Task: estimate the r²SCAN result for AlSbO4 (space group #65).
Answer: electron effective mass m* 0.32 mₑ

Q: What does r2SCAN+rVV10 shifted to the HSE06 gap give for InSI (space group #14)?
A: The n(0) is 2.31, the high-frequency dielectric constant ε_∞ is 5.34, the optical constant n at 589 nm is 2.46, the birefringence Δn at long wavelengths is 0.073, the birefringence value (Δn) at λ = 589 nm is 0.100 and the Abbe value is 11.

Q: What does r2SCAN+U give for SnWF5 (space group C2/c)?
A: The formation energy per atom is -2.4 eV/atom.

Q: What does r²SCAN give for filled skutterudite Pt4BaGe12?
A: The dip position in the reflection spectrum is 610 nm and the R_min at the reflectivity dip is 43 %.

Q: What does r²SCAN give for AuLaO3 (space group #57)?
A: The electron occupation of the 2p subshell per oxygen atom is 4.8 and the mean energy of the filled oxygen 2p states measured from the valence band edge is -2.45 eV.

Task: estimate the r²SCAN result for Y4RhSb (space group P21/m).
Answer: Re(ε) at 633 nm 2.2 and imaginary part of the dielectric function at 633 nm 13

Q: What does r²SCAN give for Sc2Ru5ZnB2 (space group P4/mbm)?
A: The ρλ figure of merit along the worst transport axis is 23.0 ×10⁻¹⁶ Ω m².

Task: estimate the r²SCAN result for GaRh4Y2Ge3 (space group #115).
Answer: V_zz(Y) 2.77 ×10²¹ V/m², EFG asymmetry parameter η at the Y site 0.30, V_zz(Ga) -3.35 ×10²¹ V/m², EFG asymmetry parameter η at the Ga site 0.00, absolute value of eQV_zz/h at the gallium nucleus 13.9 MHz and highest zero-field quadrupole resonance frequency of the Ga nuclei 6.93 MHz